DFT results

Task: estimate the DFT (PBE) result for Ni₆MoSi₆ (101̄1) (P6/mmm, hexagonal) (d_slab = 11.0 Å).
Answer: D(E) averaged from about 0.2 eV below to about 0.2 eV above E_F 0.629 states/eV per atom

Task: estimate the DFT (LDA) result for FeCoSi₄ (112̄0) (R3̄m, rhombohedral) (d_slab = 7.6 Å) (remark: doubtful).
Answer: D(E) averaged from about 0.2 eV below to about 0.2 eV above E_F 0.667 states/eV per atom